ScCo2NiC (P4/mmm) by DFT (LDA) => density of states within about 0.4 eV of the Fermi level 0.677 states/eV per atom